C in Fd-3m, Si on C's site next to a vacancy of C, charge 0, spin 1, about D3d symmetry, nucleus: C with 4 C at 1.53 to 1.55 Å, 2.46 Å from the atom with the most spin, mean of 12 alike by DD-PBE0 on HSE06 geometries → carbon-13 contact hyperfine coupling 3.80 MHz, dipolar part of the ¹³C hyperfine interaction, (A∥ − A_iso)/2 1.38 MHz, spin density integrated over the atom's Voronoi cell 0.018 electrons
4H-SiC in #186, vanadium incorporated on the Si sublattice next to F incorporated on the C sublattice, 4H polytype, charge -1, spin 3/2, on the hexagonal site of Si and the quasi-cubic site of C, about Cs symmetry, nucleus: C with 4 Si at 1.88 to 1.93 Å, 3.45 Å from the atom with the most spin, mean of 2 alike by PBEsol on HSE06 geometries → carbon-13 contact hyperfine coupling 10.3 MHz, dipolar part of the ¹³C hyperfine interaction, (A∥ − A_iso)/2 1.37 MHz, spin density integrated over the atom's Voronoi cell 0.044 electrons